monoclinic HfO<sub>2</sub> (P2<sub>1</sub>/c), F<sub>O</sub>-V<sub>O</sub>, first O site 4-coordinate by Hf, mean 2.20 Å, second O site 3-coordinate by Hf, mean 2.08 Å, spin-only moments 1 μB (charge +2) and 0 μB (charge +1), charge +2 in a higher-lying local minimum by DD-r2SCAN + one-dimensional multiphonon theory with HSE06 coupling (remark: the pair isn't bound at some charges; other routes probably dominate; such values missed their lab check badly, and real capture can be far faster) → electron trapping cross-section at 300 K, direct multiphonon mechanism, trap charge +2 before capture 3.3e-20 cm²